First-principles data

Calculations on YAlF6 (Fm-3m) with RPA@r²SCAN yield an E_form of -4.09 eV atom⁻¹. With r²SCAN, we obtain for anti-Ruddlesden-Popper Sr4Sb2O (I4/mmm) an orientationally averaged effective hole mass (harmonic average) of 0.316 m_0, a Voigt–Reuss–Hill shear modulus of 30.85 GPa, a Young's modulus E in the Hill approximation of 75.35 GPa, an elastic stiffness constant C11 of 94.69 GPa and an elastic stiffness constant C12 of 21.07 GPa.